DFT results

formula; system; theory; remark; Hf 4f7/2 binding energy (referenced to the vacuum level of the adsorbate-free surface, calibrated to one measured line) [eV]
hydroxylated monoclinic HfO2(001), with 7.6 bridging OH per nm²; "surface Hf atom (bonded to 6 O, and to Cl of the adsorbate; 1.1 Å below the adsorbate-free surface's top heavy atom) beside intact adsorbed AlCl3, coverage 0.95 per nm²"; r2SCAN ΔSCF on r2SCAN+rVV10 geometries; "its lab check passed, but had no case like this; its calibration, in a metal, may not carry over; at best metastable, as a reacted form is lower; less sure for a transition metal in a compound"; 21.82